First-principles data

HSE06 run on Al₂Ga₆N₅P₃ (#8), neutral copper in an interstitial position (Cuᵢ), 32-atom cell finished: density of states within about 0.4 eV of the Fermi level = 0.075 states/eV per atom
HSE06 run on Hg₂Cd₃S₄Te (#44), neutral tellurium antisite on the mercury site (Te_Hg) (next to 4 S), 30-atom cell finished: calculated widest gap near the Fermi level = 0.944 eV, calculated gap between filled and empty levels = 0.944 eV, net spin moment of the cell = 2 μB, largest spin moment on one atom = 0.722 μB
r2SCAN run on BZrN₂Cl (#119) finished: volume = 13.8 Å³ per atom
LDA run on Cd₃HgTe₄ (cadmium mercury telluride) (#156), (112̄0) surface, 6.9 Å film finished: electron affinity = 3.90 eV
N12 run on CsCaMnCl6 (C2) finished: magnetic moment = 0.44 μB per atom
r2SCAN run on intermetallic Rb₂NiBi₂ (#63) finished: largest spin moment on one atom = 0.086 μB
r2SCAN run on Ni₃AgSn₂Sb (nickel silver tin antimonide) (#8) finished: lattice constant a = 12.10 Å, lattice constant b = 4.135 Å, lattice constant c = 5.036 Å, density = 8.846 g/cm³, mean distance to the nearest neighbour = 2.538 Å, β of the conventional cell = 106.5 °
r²SCAN+D3(BJ) run on LaGeI (#164), neutral oxygen in an interstitial position (Oᵢ), 24-atom cell, from the pure elements finished: formation energy = -4.17 eV
r2SCAN run on (101̄0) intermetallic Sc₂Au₃In surface (#164), 4.1 Å film finished: calculated band gap = 0.00 eV
MACE-MPA-0 (machine-learned potential) run on Mg₂Pb₂SnS₅ (magnesium lead tin sulfide) (#166), (112̄0) surface, 3.9 Å film finished: surface energy = 0.14 J/m²
HSE06 run on (101̄0) intermetallic Sc₃Ru₂PdIn₃ surface (#189), 13.2 Å film finished: calculated band gap = 0.00 eV
PET-OMat-S (machine-learned potential) run on BaZnGa (P63/mmc) finished: bulk modulus = 32 GPa